Calculated properties

Q: What does r2SCAN+rVV10 give for wurtzite-type AlN with zinc substituted on 16.7% and tantalum on 8.33% of the cation sites (fully relaxed, single Al36Zn8Ta4N48 SQS, single domain) (remark: this method missed its lab check)?
A: The piezoelectric strain constant d33 is 6.6 pm/V, the piezoelectric strain constant d31 is -2.6 pm/V, the piezoelectric strain constant d15 is -2.7 pm/V and the d33,f of a substrate-clamped film along the c axis is 4.79 pm/V.

Task: estimate the DFT-LDA result for wurtzite-type ZnO containing Hf at 4.17% of cation sites and charge-balancing cation vacancies at 4.17% of cation sites (fully relaxed, single Zn44Hf2O48 SQS, single domain) (remark: the same calculation in r2SCAN+rVV10 missed its lab check).
Answer: piezoelectric strain constant d33 14.7 pm/V, piezoelectric strain constant d31 -7.0 pm/V, piezoelectric strain constant d15 -14.3 pm/V and d33,f of a substrate-clamped film along the c axis 6.33 pm/V

Q: What does GGA-PBEsol give for wurtzite Ga0.75Sc0.25N with Y on 16.7% of the cation sites (stress-free, one quasi-random Ga28Sc12Y8N48 cell, single domain) (remark: the same calculation in r2SCAN+rVV10 missed its lab check)?
A: The piezoelectric strain constant d33 is 27.3 pm/V, the piezoelectric strain constant d31 is -10.4 pm/V, the piezoelectric strain constant d15 is -4.1 pm/V and the d33,f of a substrate-clamped film along the c axis is 13.39 pm/V.

Task: estimate the r2SCAN+rVV10 result for Y-doped polar orthorhombic HfO2 (Pca2₁) with Y on 18.8% of cation sites and charge-compensating vacancies on 4.69% of O sites (cell and ions relaxed to zero stress, single Hf26Y6O61 SQS cell, single-domain state, 1 along the long axis, 3 along P measured from the fluorite phase) (remark: not checked against measurements; the polar phase is strongly distorted).
Answer: piezoelectric strain constant d33 -0.9 pm/V, piezoelectric strain constant d31 2.2 pm/V, piezoelectric strain constant d32 -0.5 pm/V, piezoelectric strain constant d15 4.5 pm/V, piezoelectric strain constant d24 8.5 pm/V and d33,f of a substrate-clamped film along the c axis -0.37 pm/V

Task: estimate the HSE result for wz-AlN with O impurities on 6.25% of anion lattice sites, compensated by vacancies on 2.08% of cation lattice sites (relaxed lattice, Al47N45O3 simulation cell, single ferroelectric domain) (remark: the same calculation in r2SCAN+rVV10 missed its lab check).
Answer: piezoelectric strain constant d33 5.5 pm/V, piezoelectric strain constant d31 -2.4 pm/V, piezoelectric strain constant d15 -2.8 pm/V and d33,f of a substrate-clamped film along the c axis 4.13 pm/V

Task: estimate the GGA-PBEsol result for AlN (wurtzite), Sc content 33.3% of all cation sites, Sc in alternate (0001) layers only (relaxed lattice, Al32Sc16N48 simulation cell, single ferroelectric domain).
Answer: piezoelectric strain constant d33 18.4 pm/V, piezoelectric strain constant d31 -7.1 pm/V, piezoelectric strain constant d15 -3.5 pm/V and d33,f of a substrate-clamped film along the c axis 9.82 pm/V

Task: estimate the r2SCAN+rVV10 result for wurtzite-type GaN with zinc substituted on 16.7% and germanium on 16.7% of the cation sites (fully relaxed, single Ga32Zn8Ge8N48 SQS, single domain) (remark: this method missed its lab check).
Answer: piezoelectric strain constant d33 2.6 pm/V, piezoelectric strain constant d31 -1.4 pm/V, piezoelectric strain constant d15 -3.3 pm/V and d33,f of a substrate-clamped film along the c axis 1.88 pm/V

Q: What does GGA-PBEsol give for polar orthorhombic (Pca21) HfO2 with Pb on 9.38% of the cation sites and compensating vacancies on 4.69% of the O sites (stress-free, one quasi-random Hf29Pb3O61 cell, single domain, axis 1 the long one and 3 along the polarization as counted from fluorite) (remark: not checked against measurements)?
A: The piezoelectric strain constant d33 is -2.3 pm/V, the piezoelectric strain constant d31 is -4.5 pm/V, the piezoelectric strain constant d32 is -4.9 pm/V, the piezoelectric strain constant d15 is -4.8 pm/V, the piezoelectric strain constant d24 is 6.9 pm/V and the d33,f of a substrate-clamped film along the c axis is -4.95 pm/V.

Task: estimate the r2SCAN+rVV10 result for polar orthorhombic (space group No. 29) Hf0.5Zr0.5O2 with Ge on 3.12% of cation sites and uncompensated V_O on 3.12% of the O sublattice (cell and ions relaxed to zero stress, single Zr16Hf15GeO62 SQS cell, single-domain state, 1 along the long axis, 3 along P measured from the fluorite phase) (remark: not checked against measurements).
Answer: piezoelectric strain constant d33 -2.6 pm/V, piezoelectric strain constant d31 -2.3 pm/V, piezoelectric strain constant d32 -3.2 pm/V, piezoelectric strain constant d15 -2.6 pm/V, piezoelectric strain constant d24 7.7 pm/V and d33,f of a substrate-clamped film along the c axis -4.35 pm/V

Task: estimate the GGA-PBEsol result for AlN (wurtzite), In content 16.7% of all cation sites, In in alternate (0001) layers only (relaxed lattice, Al40In8N48 simulation cell, single ferroelectric domain) (remark: the same calculation in r2SCAN+rVV10 missed its lab check).
Answer: piezoelectric strain constant d33 5.5 pm/V, piezoelectric strain constant d31 -2.5 pm/V, piezoelectric strain constant d15 -4.1 pm/V and d33,f of a substrate-clamped film along the c axis 3.96 pm/V

Task: estimate the HSE result for wurtzite AlN with Yb on 16.7% of the cation sites (stress-free, one quasi-random Al40Yb8N48 cell, single domain) (remark: the same calculation in r2SCAN+rVV10 missed its lab check).
Answer: piezoelectric strain constant d33 10.1 pm/V, piezoelectric strain constant d31 -4.1 pm/V, piezoelectric strain constant d15 -3.3 pm/V and d33,f of a substrate-clamped film along the c axis 6.57 pm/V

Task: estimate the DFT-LDA result for wurtzite ZnO with S on 4.17% of the anion sites (stress-free, Zn48O46S2 cell, single domain) (remark: the same calculation in r2SCAN+rVV10 missed its lab check).
Answer: piezoelectric strain constant d33 11.4 pm/V, piezoelectric strain constant d31 -5.8 pm/V, piezoelectric strain constant d15 -13.7 pm/V and d33,f of a substrate-clamped film along the c axis 5.51 pm/V